a free-standing (011) film of 12 cation layers cut from polar orthorhombic (Pca21) ZrO2 (polar axis c, with 1 × (F⁻ added on the positive face and O replaced by F on the negative face) per 38 Å² cell) was studied in one-shot HSE06 on r2SCAN+rVV10 orbitals and geometries (remark: not checked against measurements; rough, as the bare film leaves this phase), where its E(modified film + released H2O) − E(bare film + consumed HF), per pair of charges added to the faces equals -1.972 eV.
The reaction Si2H6(g) → Si2H5* + H* (dissociative adsorption) at two top atoms that surface each other across a trough (bare Si and bare Si) on otherwise H-saturated Si(110) (1.25 nm² cell) was studied in transition-state theory on HSE06-D3(BJ)//r2SCAN+rVV10 (remark: r2SCAN+rVV10 missed its lab check on barriers; a barrierless path may exist), where its common logarithm of the rate constant in s⁻¹ for the adsorbed reactant to cross the barrier at 1000 °C equals 11.5.